crystal, functional, axial zero-field splitting (ZFS) constant D [MHz], transverse zero-field splitting E [MHz], contact hyperfine parameter a for ¹³C on site C1 [MHz]
"NV⁻ in 3C-SiC with side C at (+2, +2, −1)% strain", "PBE (216 sites)", 713.6, 225, 47.5